amorphous InGaZnO4 of low density (4.75 g/cm³), O atom (bonded to 2 In, 1 Ga and 1 Zn; 2.85 Å from the defect) at an O vacancy holding one H (charge -1; as H on metal; the missing O was bonded to 1 In, 1 Ga and 1 Zn; nearest metals Zn at 1.6 Å, Ga at 2.0 Å, In at 2.5 Å, Ga at 3.2 Å and Zn at 3.7 Å) | r²SCAN (remark: such values missed their lab check; a learned potential made the glass; metals trap two of the electrons, and in HSE06 such forms are almost never as stable as charge +1) | ¹⁷O quadrupolar coupling constant C_Q 3.15 MHz | electric field gradient asymmetry parameter 0.46